Calculated properties

According to RPBE//r²SCAN+rVV10, the reaction PH2* + H* → PH* + H2(g) (elimination from an adsorbed fragment; the group's H leaves with the other site's H, and its P atom bonds to that site) at neighbouring atoms of two dimers in one row (Si-PH2 and Si-H) on otherwise H-covered Si(001)-2×1 (2.36 nm² cell) (remark: not checked against measurements) has an energy barrier of 2.28 eV and a ΔE‡_rev (adsorbed products) of 0.91 eV.